Calculated properties

CuBTe$_{2}$ (I$\bar{4}$2d) | a learned potential, on a structure that the potential relaxed and DFT didn't | mean atomic volume of the structure optimised with a machine-learned potential and not with DFT: 21.27 Å^3/atom | formation energy from a machine-learning potential on its own relaxed structure without DFT relaxation: 0.044 eV per atom | machine-learned force field energy above the hull of competing phases (MLFF-optimised geometry, not optimised by DFT): 95 meV atom⁻¹
Bi$_{3}$SbAs$_{2}$ (Cm) | a learned potential, on a structure that the potential relaxed and DFT didn't | mean atomic volume of the structure optimised with a machine-learned potential and not with DFT: 29.46 Å^3/atom | formation energy from a machine-learning potential on its own relaxed structure without DFT relaxation: 0.035 eV per atom | machine-learned force field energy above the hull of competing phases (MLFF-optimised geometry, not optimised by DFT): 38 meV atom⁻¹